According to r²SCAN, an O atom (bonded to 1 Ga and 3 Zn; to 1 Ga and 2 Zn without the defect; 3.17 Å from the defect) at an O vacancy holding one H (charge -1; as H on metal; the missing O was bonded to 2 Ga and 2 Zn; nearest metals Ga at 1.8 Å, Zn at 2.6 Å, Zn at 2.8 Å, Zn at 3.3 Å and Zn at 3.4 Å) in non-crystalline Ga-Zn oxide of metal composition Ga:Zn = 1:2 (remark: such values missed their lab check; a learned potential made the glass; metals trap two of the electrons, and in HSE06 such forms are almost never as stable as charge +1; includes a lasting rearrangement of the glass) has a ¹⁷O C_Q of 3.14 MHz and an asymmetry parameter of the nuclear quadrupole interaction of 0.76.